Calculated properties

tetragonal HfTiVN3 [I4mm, no. 107] | DFT-PBEsol | DOS within ~0.2 eV of EF: 0.517 states/eV per atom
orthorhombic ZrCdH3 [Cmcm, no. 63] | SevenNet-l3i5 (machine-learned potential) (remark: without LO-TO splitting) | highest-frequency Γ mode without LO–TO splitting: 1709 cm⁻¹